amorphous SiO2 with 4.1 OH/nm², band of the C-C stretch of CH3 bonded to C (mixed with the N-C stretch of CH3 bonded to N; the higher in wavenumber of 2 such; 2 modes per cell) at the reacting site before the step O-H* + (O)2Hf(NEtMe)2* → (O)3Hf(NEtMe)* + HNEtMe (earlier: Hf(NEtMe)4 binds at O-H and loses NEtMe as HNEtMe, then the grafted group loses NEtMe as HNEtMe to another O-H), 1.5 nm² cell by r2SCAN+rVV10 (remark: such values missed their lab check in r2SCAN+rVV10; one small patch, and a learned potential made the glass) => harmonic wavenumber (intensity-weighted mean) 1066 cm-1